Computed values

We ran DFT-r2SCAN on silicon-doped diamond (Fd-3m, 3.12% of C sites substituted, 5.5×10²¹ cm⁻³) (neutral dopants in a periodic supercell, undoped r2SCAN lattice parameters) (remark: not checked against measurements) and found that its calculated band gap change due to dopant-induced lattice strain alone is -0.117 eV.
We ran DFT-r2SCAN on heavily vanadium-doped 3C-SiC (F-43m, doping concentration 1.5×10²¹ cm⁻³, 3.12% Si-site substitution) (ordered doping, neutral -42m-symmetry centers, lattice parameters constrained to those of the undoped r2SCAN crystal) (remark: not checked against measurements; another form is close in energy, and other methods may prefer it) and found that its calculated band gap change due to dopant-induced lattice strain alone is 0.004 eV.
When germanium-doped diamond (Fd-3m, 0.781% of C sites substituted, 1.4×10²¹ cm⁻³) (neutral dopants in a periodic supercell, undoped r2SCAN lattice parameters) is calculated with DFT-r2SCAN (remark: not checked against measurements), the calculated band gap change due to dopant-induced lattice strain alone is -0.036 eV.